First-principles data

ωB97M-V//ωB97X-D3(BJ) run on O⁻ + SnBr dissociation channel of isolated SnOBr⁻ (remark: not checked against measurements) finished: reaction energy for dissociation at 0 K = 5.11 eV
r²SCAN run on hafnium mononitride (Fm-3m), Pt diffusing by the vacancy mechanism, on the Hf sublattice, in a pair with one Hf vacancy (remark: this method missed its lab check) finished: extrinsic diffusion activation energy (fixed vacancy concentration) = 2.95 eV